First-principles data

With r2SCAN with HSE06's shift, we obtain for amorphous Te0.42As0.3Ge0.15Sb0.13 (remark: a learned potential made the glass) a refractive index at 1550 nm of 4.648.
Calculations on thallium substituting for indium in amorphous O-In-Ga-Zn (14.3 at.% In, 14.3 at.% Ga and 14.3 at.% Zn, balance O) (site average) with HSE (remark: this method failed its lab check; a learned potential made the glass; the carrier often lies away from the defect) yield a transition level above valence band (+1/0) of 0.44 eV and a transition level below conduction band (+1/0) of 2.25 eV.
With r²SCAN, we obtain for amorphous Mo55B17Ta17Co11 (remark: a learned potential made the glass) a harmonic heat capacity (500 K) of 0.257 J/(g K) and a harmonic heat capacity (600 K) of 0.261 J/(g K).
Calculations on amorphous Si83La17 oxynitride with 20% N with a learned potential yield a density of 3.189 g/cm³, a number density of 71.029 atoms/nm³ and a mean coordination of the cations of 4.446.
With r2SCAN+rVV10, we obtain for amorphous Al74Si26 oxide (remark: a learned potential made the glass) a harmonic heat capacity (500 K) of 1.00 J/(g K) and a harmonic heat capacity (600 K) of 1.06 J/(g K).
With r²SCAN, we obtain for arsenic substituting for aluminum in amorphous O-Al (40 at.% Al, balance O) (site average) (remark: the same calculation in HSE06 failed its lab check; a learned potential made the glass) a transition level above valence band (+2/+1) of 1.52 eV, a transition level above valence band (+1/0) of 0.99 eV, a transition level above valence band (0/-1) of 3.69 eV and a transition level above valence band (+2/0) of 1.25 eV.
With r2SCAN+rVV10, we obtain for amorphous La0.33Ta0.29Ti0.2Ge0.18O1.98 (remark: a learned potential made the glass; this method failed its lab check; its conductivities tend to be low) a Allen-Feldman thermal conductivity at 300 K of 0.705 W/(m K) and a thermal diffusivity at 300 K of 0.313 mm²/s.
Calculations on amorphous Ti0.58Nb0.23Bi0.14Si0.05O2.04 with r2SCAN+rVV10 (remark: a learned potential made the glass) yield a density of 4.86 g/cm³.